With r2SCAN+rVV10, we obtain for Al_5 adsorbed on NH-for-N substituted TiN(111) (the next N layer fully replaced by NH) (lowest form found, unreacted with the surface) (remark: this method missed its lab check; an idealized termination) a −E_form per atom of the adsorbed cluster, relative to isolated adatoms (positive = stable) of -0.26 eV, an E_detach (one atom to an isolated adatom) of -0.54 eV, an energy per atom above the bulk-metal reference of 0.45 eV, an Eb/n relative to isolated gas-phase atoms (positive = bound) of 3.29 eV and a splitting energy into 3-atom + 2-atom adsorbed clusters of -0.19 eV. With HSE06+D3(BJ)//r2SCAN+rVV10, we obtain for a supported Cu_2 cluster on bare InP(110) (lowest form found, unreacted with the surface) (remark: the same calculation in r2SCAN+rVV10 missed its lab check; an atom lies within the surface; includes the cost of raising sunken adatoms to the surface; rests on an intact structure that is metastable against reacting with the surface) a −E_form per atom of the adsorbed cluster, relative to isolated adatoms (positive = stable) of 0.51 eV and an E_detach (one atom to an isolated adatom) of 1.02 eV. Calculations on Ag_5 on Si(111) terminated with 1 ML CH3, counted as one CH3 per top Si atom (lowest form found, unreacted with the surface) with rev-vdW-DF2 (remark: the same calculation in r2SCAN+rVV10 missed its lab check) yield a −E_form per atom of the adsorbed cluster, relative to isolated adatoms (positive = stable) of 1.23 eV, an E_detach (one atom to an isolated adatom) of 1.55 eV, an energy per atom above the bulk-metal reference of 1.38 eV, an Eb/n relative to isolated gas-phase atoms (positive = bound) of 1.39 eV and a splitting energy into 3-atom + 2-atom adsorbed clusters of 1.74 eV. Calculations on a supported Cu_5 cluster on bare RuAl(110) (lowest form found, unreacted with the surface) with PBEsol (remark: the same calculation in r2SCAN+rVV10 missed its lab check) yield a −E_form per atom of the adsorbed cluster, relative to isolated adatoms (positive = stable) of 0.33 eV, an E_detach (one atom to an isolated adatom) of 0.52 eV, an energy per atom above the bulk-metal reference of 0.24 eV, an Eb/n relative to isolated gas-phase atoms (positive = bound) of 3.84 eV and a splitting energy into 3-atom + 2-atom adsorbed clusters of 0.78 eV. Calculations on a 2-atom Sb cluster on the bare m-HfO2(-111) surface (lowest form found, unreacted with the surface) with rev-vdW-DF2 (remark: the same calculation in r2SCAN+rVV10 missed its lab check) yield a −E_form per atom of the adsorbed cluster, relative to isolated adatoms (positive = stable) of 1.00 eV, an E_detach (one atom to an isolated adatom) of 2.01 eV and an Eb/n relative to isolated gas-phase atoms (positive = bound) of 2.25 eV. Calculations on a 5-atom W cluster on α-cristobalite SiO2(101) with 4.9 single silanols per nm² (lowest form found, unreacted with the surface) with rev-vdW-DF2 (remark: the same calculation in r2SCAN+rVV10 missed its lab check; may include a change of the surface itself; rests on an intact structure that is metastable against reacting with the surface) yield a −E_form per atom of the adsorbed cluster, relative to isolated adatoms (positive = stable) of 4.56 eV, an energy per atom above the bulk-metal reference of 3.57 eV, an Eb/n relative to isolated gas-phase atoms (positive = bound) of 5.16 eV and a splitting energy into 3-atom + 2-atom adsorbed clusters of 7.07 eV. Calculations on a supported Ru_6 cluster on bare TaC(100) (lowest form found, unreacted with the surface) with RPBE (remark: the same calculation in r2SCAN+rVV10 missed its lab check; a larger cell may hold a lower, longer shape) yield a −E_form per atom of the adsorbed cluster, relative to isolated adatoms (positive = stable) of 0.72 eV, an E_detach (one atom to an isolated adatom) of 0.79 eV, an energy per atom above the bulk-metal reference of 1.04 eV, an Eb/n relative to isolated gas-phase atoms (positive = bound) of 4.94 eV, a splitting energy into 4-atom + 2-atom adsorbed clusters of 1.09 eV and a splitting energy into 3-atom + 3-atom adsorbed clusters of 0.89 eV. Calculations on a 6-atom molybdenum cluster supported on monolayer HfS2 in the 1T phase (lowest form found, unreacted with the surface) with PBEsol (remark: the same calculation in r2SCAN+rVV10 missed its lab check; rests on an intact structure that is metastable against reacting with the surface) yield a −E_form per atom of the adsorbed cluster, relative to isolated adatoms (positive = stable) of 0.36 eV, an E_detach (one atom to an isolated adatom) of 0.67 eV, an energy per atom above the bulk-metal reference of 2.13 eV, an Eb/n relative to isolated gas-phase atoms (positive = bound) of 4.99 eV, a splitting energy into 4-atom + 2-atom adsorbed clusters of 1.75 eV and a splitting energy into 3-atom + 3-atom adsorbed clusters of 2.59 eV. Calculations on Ru_5 cluster supported on a WSe2 monolayer (lowest form found, unreacted with the surface) with PBEsol (remark: the same calculation in r2SCAN+rVV10 missed its lab check) yield a −E_form per atom of the adsorbed cluster, relative to isolated adatoms (positive = stable) of 1.61 eV, an E_detach (one atom to an isolated adatom) of 2.28 eV, an energy per atom above the bulk-metal reference of 3.09 eV and an Eb/n relative to isolated gas-phase atoms (positive = bound) of 4.68 eV. With r2SCAN+rVV10, we obtain for manganese cluster (n = 6) on a bare TaN(100) substrate in the distorted cubic phase (lowest form found, unreacted with the surface) (remark: this method missed its lab check; a larger cell may hold a lower, longer shape; rests on an intact structure that is metastable against reacting with the surface; the slab's magnetism may be an artefact; a soft, vacancy-free slab, unlike the real crystal) a −E_form per atom of the adsorbed cluster, relative to isolated adatoms (positive = stable) of 0.76 eV, an E_detach (one atom to an isolated adatom) of 1.17 eV, an Eb/n relative to isolated gas-phase atoms (positive = bound) of 2.88 eV, a splitting energy into 4-atom + 2-atom adsorbed clusters of 1.25 eV and a splitting energy into 3-atom + 3-atom adsorbed clusters of 0.98 eV. With r2SCAN+rVV10, we obtain for a 3-atom Ti cluster on a free monolayer of MoS2, with one top S in 16 missing (lowest form found, unreacted with the surface) (remark: this method missed its lab check; each separated part has a vacancy of its own; the program warned about an electronic state; the flat form isn't level) a −E_form per atom of the adsorbed cluster, relative to isolated adatoms (positive = stable) of -1.29 eV. With HSE06+D3(BJ)//r2SCAN+rVV10, we obtain for a 4-atom Ag cluster on bare β-Si3N4(0001) (lowest form found, unreacted with the surface) (remark: the same calculation in r2SCAN+rVV10 missed its lab check; the surface is metastable, as it has a lower form) a −E_form per atom of the adsorbed cluster, relative to isolated adatoms (positive = stable) of 0.20 eV, an Eb/n relative to isolated gas-phase atoms (positive = bound) of 2.48 eV and a splitting energy into 2-atom + 2-atom adsorbed clusters of 0.19 eV. With HSE06+D3(BJ)//r2SCAN+rVV10, we obtain for a 6-atom Sn cluster on hydroxylated α-Al2O3(0001), with 15.3 bridging OH per nm² (lowest form found, unreacted with the surface) (remark: the same calculation in r2SCAN+rVV10 missed its lab check) a −E_form per atom of the adsorbed cluster, relative to isolated adatoms (positive = stable) of 1.46 eV, an Eb/n relative to isolated gas-phase atoms (positive = bound) of 2.89 eV and a splitting energy into 4-atom + 2-atom adsorbed clusters of 2.08 eV. Calculations on a 5-atom Cu cluster on bare TiC(100) (lowest form found, unreacted with the surface) with PBEsol (remark: the same calculation in r2SCAN+rVV10 missed its lab check) yield a −E_form per atom of the adsorbed cluster, relative to isolated adatoms (positive = stable) of 0.74 eV, an E_detach (one atom to an isolated adatom) of 0.69 eV, an energy per atom above the bulk-metal reference of 0.71 eV, an Eb/n relative to isolated gas-phase atoms (positive = bound) of 3.37 eV and a splitting energy into 3-atom + 2-atom adsorbed clusters of 1.14 eV. Calculations on 2-atom Ir cluster on the W(110) surface (lowest form found, unreacted with the surface) with RPBE (remark: the same calculation in r2SCAN+rVV10 missed its lab check) yield a −E_form per atom of the adsorbed cluster, relative to isolated adatoms (positive = stable) of -0.03 eV, an E_detach (one atom to an isolated adatom) of -0.06 eV, an energy per atom above the bulk-metal reference of -0.44 eV and an Eb/n relative to isolated gas-phase atoms (positive = bound) of 6.97 eV. Calculations on a 5-atom W cluster on monolayer MoTe2 (lowest form found, unreacted with the surface) with rev-vdW-DF2 (remark: the same calculation in r2SCAN+rVV10 missed its lab check; an atom lies within the surface; includes the cost of raising sunken adatoms to the surface; rests on an intact structure that is metastable against reacting with the surface) yield a −E_form per atom of the adsorbed cluster, relative to isolated adatoms (positive = stable) of -0.02 eV and an E_detach (one atom to an isolated adatom) of 1.10 eV. Calculations on a 2-atom ruthenium cluster supported on monolayer SnS2 in the 1T phase (lowest form found, unreacted with the surface) with rev-vdW-DF2 (remark: the same calculation in r2SCAN+rVV10 missed its lab check; a much lower form may have been missed; rests on an intact structure that is metastable against reacting with the surface; a cluster fell apart in this method; its magnetic state differs between methods) yield a −E_form per atom of the adsorbed cluster, relative to isolated adatoms (positive = stable) of -1.14 eV, an E_detach (one atom to an isolated adatom) of -2.28 eV, an energy per atom above the bulk-metal reference of 2.64 eV and an Eb/n relative to isolated gas-phase atoms (positive = bound) of 4.52 eV. Calculations on a 2-atom Ir cluster on bare bixbyite In2O3(111) (lowest form found, including any reaction with the surface) with HSE06+D3(BJ)//r2SCAN+rVV10 (remark: the same calculation in r2SCAN+rVV10 missed its lab check; it reacts with the surface, and a lower structure may well be missing) yield a −E_form per atom of the adsorbed cluster, relative to isolated adatoms (positive = stable) of 0.51 eV and an Eb/n relative to isolated gas-phase atoms (positive = bound) of 4.58 eV. With r2SCAN+rVV10, we obtain for a 3-atom Pd cluster on Ru(0001), with a full layer of H in fcc hollows (lowest form found, including any reaction with the surface) (remark: this method missed its lab check; it reacts with the surface, and a lower structure may well be missing) a −E_form per atom of the adsorbed cluster, relative to isolated adatoms (positive = stable) of 0.54 eV and an Eb/n relative to isolated gas-phase atoms (positive = bound) of 3.94 eV. With r2SCAN+rVV10, we obtain for a 3-atom Pd cluster on Mo(110) (lowest form found, unreacted with the surface) (remark: this method missed its lab check) a −E_form per atom of the adsorbed cluster, relative to isolated adatoms (positive = stable) of 0.10 eV, an E_detach (one atom to an isolated adatom) of 0.19 eV and an Eb/n relative to isolated gas-phase atoms (positive = bound) of 4.91 eV. Calculations on Pt6/Pt(111) (lowest form found, unreacted with the surface) with PBEsol (remark: the same calculation in r2SCAN+rVV10 missed its lab check; a larger cell may hold a lower, longer shape) yield a −E_form per atom of the adsorbed cluster, relative to isolated adatoms (positive = stable) of 0.68 eV, an E_detach (one atom to an isolated adatom) of 1.21 eV, an energy per atom above the bulk-metal reference of 0.74 eV, a splitting energy into 4-atom + 2-atom adsorbed clusters of 1.83 eV and a splitting energy into 3-atom + 3-atom adsorbed clusters of 1.58 eV. Calculations on a 3-atom Cu cluster on Ge(100)-(2×1), with one H on each dimer atom (lowest form found, unreacted with the surface) with r2SCAN+rVV10 (remark: this method missed its lab check; an atom lies within the surface; includes the cost of raising sunken adatoms to the surface; rests on an intact structure that is metastable against reacting with the surface; the flat form isn't level) yield a −E_form per atom of the adsorbed cluster, relative to isolated adatoms (positive = stable) of 0.60 eV and an E_detach (one atom to an isolated adatom) of 0.91 eV. With r2SCAN+rVV10, we obtain for a 5-atom Ru cluster on bare MgO(100) (lowest form found, unreacted with the surface) (remark: this method missed its lab check) a −E_form per atom of the adsorbed cluster, relative to isolated adatoms (positive = stable) of 2.42 eV, an E_detach (one atom to an isolated adatom) of 3.75 eV, an energy per atom above the bulk-metal reference of 2.92 eV, an Eb/n relative to isolated gas-phase atoms (positive = bound) of 3.75 eV and a splitting energy into 3-atom + 2-atom adsorbed clusters of 4.05 eV. With HSE06+D3(BJ)//r2SCAN+rVV10, we obtain for a supported W_2 cluster on bare AlN(10-10) (lowest form found, unreacted with the surface) (remark: the same calculation in r2SCAN+rVV10 missed its lab check) a −E_form per atom of the adsorbed cluster, relative to isolated adatoms (positive = stable) of 1.39 eV, an E_detach (one atom to an isolated adatom) of 2.78 eV and an Eb/n relative to isolated gas-phase atoms (positive = bound) of 4.78 eV.